At the r2SCAN+rVV10 level, monoclinic (P21/c) ZrO2 with Ca on 3.12% of the cation sites and Nb on 6.25% of the cation sites (stress-free, one quasi-random Zr29Nb2CaO64 cell) shows a calculated density of 5.787 g/cc and an effective frequency of the polar phonons of 342 cm^-1. According to HSE06+rVV10 on r2SCAN+rVV10 geometries, free-standing monolayer 1H-MoS2 with three empty S columns about one ring (in a periodic sheet of 75 atoms) has a HOMO energy relative to the vacuum level of -6.04 eV and a LUMO energy relative to the vacuum level of -5.14 eV. At the rev-vdW-DF2 level, gaseous Sn(S2CNEt2)2(Me)2 (from the crystal with space group C2/c, 6 formula units per primitive cell) shows a total dipole moment of 2.63 D, a lowest harmonic vibrational wavenumber of 16 cm^-1, a ⟨Sn–S⟩ of 2.568 Å and a ⟨Sn–C⟩ of 2.152 Å. According to PBEsol ΔSCF on HSE06 geometries, an As atom (bonded to 1 Al at 2.41 Å and 2 Ga at 2.42 to 2.43 Å; 0.7 Å into the GaAs from the interface) in a stack of Al2O3 on As-terminated GaAs(001) (remark: atoms' shifts narrowly missed their lab check; one small model of the interface) has an E$_{B}$ − ⟨E$_{B}$⟩ for As 3d (average taken inside the GaAs) of -0.54 eV, an initial-state ΔBE(As 3d) vs. mean line in the GaAs interior of -0.67 eV and a screening contribution to the As 3d binding energy shift relative to the average in the GaAs interior of 0.13 eV. According to transition-state theory on rev-vdW-DF2//r2SCAN+rVV10, the reaction Hf(NEtMe)4 → C12H31HfN4* + H* (by C-H scission; Hf(NEtMe)4 = tetrakis(ethylmethylamido)hafnium) at a full inhibitor layer of aniline (bound by aniline → C6H6N* + ½ H2; 1.9 per nm²) on bare Ru(0001) (1.57 nm² cell, gas at 10 Pa) (remark: not checked against measurements; assumes that the H is carried off; with estimated vibrations) has a log10 of the site-normalized net reaction rate in s⁻¹ at 150 °C, with competing channels neglected of -4.0, a log10 of the site-normalized net reaction rate in s⁻¹ at 250 °C, with competing channels neglected of -4.6 and a log10 of the site-normalized net reaction rate in s⁻¹ at 350 °C, with competing channels neglected of -4.9. At the r2SCAN ΔSCF on r2SCAN+rVV10 geometries level, a Cl atom (bonded to Zr, and to Mg of the surface; one of 4 alike) of intact adsorbed ZrCl4 on pristine MgO (100) facet (0.71 nm⁻² coverage) (remark: its lab check passed, but had no case like this; a bond of the surface opens) shows a BE(Cl 2p3/2) relative to E$_{vac}$ of the surface prior to adsorption (single-line experimental calibration) of 203.44 eV. At the B3LYP-D4/C-PCM level, the third transition state in the aqueous cleavage of the Si-N bond of Si(NH2)2(OH)-NHSiH3 (a cluster model of silicon nitride) by F⁻ (3 further explicit waters, etchant at 1 mol/L, associative path; at this point: Si-N breaks and H transfer) shows a distance between the central Si and the leaving N of 2.402 Å and an absolute value of the imaginary frequency of 162 cm^-1. At the optB88-vdW//r2SCAN+rVV10 level, H2 adsorbed on TiN(111) slab with F adatoms filling all the positions that would continue the N sublattice (supercell area of 0.93 nm²) (remark: not checked against measurements) shows a molecular E$_{ads}$, negative for exothermic adsorption of -0.07 eV.